DFT results

compound; system; theory; remark; C 1s core-level shift relative to C bonded to 3 H and Ga in gas-phase GaMe3 [eV]
amorphous Al2O3 with a surface fluorine density of 7.2 nm⁻²; "C atom (in C2H6Ga; bonded to 3 H and Ga; one of 2 alike) of reacted GaMe3 (split into C2H6Ga (on F) and CH3 (on Al)), coverage 0.90 per nm²"; PBEsol ΔSCF on r2SCAN+rVV10 geometries; "not checked against measurements; one small patch, and a learned potential made the glass; the surface is metastable, as it has a lower form; other products may be lower"; 1.26